First-principles data

With r2SCAN, we obtain for Er₃Pd₈Sb₄ [Fm-3m] a bulk modulus K of 129 GPa.